First-principles data

r2SCAN on HSE06 geometries gives Si at the Hf position neighboring Y at the Hf position (Si_Hf–Y_Hf) in m-hafnium oxide (charge 0, spin 1/2, about C1 symmetry, nucleus: O with 3 Hf at 2.12 to 2.16 Å and 1 O at 2.13 Å, with the most spin) (remark: a lower, rearranged state exists; in a test radical the isotropic part was over 25% off the all-electron value) an isotropic ¹⁷O hyperfine coupling a of -97.6 MHz and an axial ¹⁷O hyperfine coupling b (A∥ = a + 2b) of -79.3 MHz.
PBEsol on HSE06 geometries gives Hf at the Al position neighboring an Al vacancy defect (Hf_Al–Vac_Al) in α-alumina (charge +2, spin 2, about C1 symmetry, nucleus: O with 3 Al at 1.88 to 1.97 Å, with the most spin) (remark: the ground state is unsure) an isotropic ¹⁷O hyperfine coupling a of -7.53 MHz, an axial ¹⁷O hyperfine coupling b (A∥ = a + 2b) of -23.1 MHz, a quadrupole coupling eQVzz/h of ¹⁷O of -9.10 MHz and a net spin on the atom (in its Voronoi cell) of 0.652 electrons.